First-principles data

Cu2PdGeSe4 (I-42m); r²SCAN; resistivity times mean free path along worst axis: 27.2 ×10⁻¹⁶ Ω m²
Y5CSe4 (I4/mmm); r²SCAN; resistivity times mean free path along worst axis: 79.4 ×10⁻¹⁶ Ω m²
tetragonal BaLa2Mg (P4mm, tetragonal); r²SCAN; resistivity times mean free path along worst axis: 31.5 ×10⁻¹⁶ Ω m²; spin polarisation of current: 11 %
tetragonal TiNb2Ir9 (P4/mmm, tetragonal); r²SCAN; resistivity times mean free path along worst axis: 13.1 ×10⁻¹⁶ Ω m²
monoclinic Rh6PtSn (C2/m, monoclinic); r²SCAN; resistivity times mean free path along worst axis: 10.8 ×10⁻¹⁶ Ω m²; spin polarisation of current: 7 %
Y4C (P-3m1); r²SCAN; resistivity times mean free path along worst axis: 366 ×10⁻¹⁶ Ω m²; spin polarisation of current: 16 %
tetragonal LiY4S5 (I4/m, tetragonal); r²SCAN; resistivity times mean free path along worst axis: 25.3 ×10⁻¹⁶ Ω m²
RbAm2SbS8 (Cm); r2SCAN+rVV10; resistivity times mean free path along worst axis: 380 ×10⁻¹⁶ Ω m²; spin polarisation of current: 100 %
Ti3Pd2Si3 (Cmcm); r²SCAN; resistivity times mean free path along worst axis: 25.1 ×10⁻¹⁶ Ω m²
Mn2CuGa4 (I4/mmm); r²SCAN; resistivity times mean free path along worst axis: 13.9 ×10⁻¹⁶ Ω m²; spin polarisation of current: 35 %
Pt3InB (R-3m); r²SCAN; resistivity times mean free path along worst axis: 23.2 ×10⁻¹⁶ Ω m²
tetragonal Hf3Fe2Zn (P4/mmm, tetragonal); r²SCAN; resistivity times mean free path along worst axis: 73.7 ×10⁻¹⁶ Ω m²